First-principles data

When acid hydrolysis of the Cd–Se bond in the CdSe cluster model Cd(OH)(H2O)2-SeH by aqueous H3O⁺ (explicit solvation by 3 extra waters, 1 molar etchant, hydrolytic mechanism) is calculated with ωB97M-V/C-PCM//B3LYP-D4 (remark: this method missed its lab check; a structure keeps a stray imaginary mode; includes the metal's uptake of water; the metal may hold too few waters), the Gibbs energy of the transition state relative to the separated reactants (2 Cd-O bonds form and Cd-Se breaks, 25 °C) is -18.4 kJ/mol.